| Formula | Space group | Theory | Result |
|---|---|---|---|
| HfTaSe2Te2 | P-3m1 | WC | calculated Eg 0.0 eV |
| AuSrSi | I4̄m2, No. 119 | HSE12s | density of electronic states g(E) within roughly 0.2 eV on either side of the Fermi level 0.529 states/eV per atom |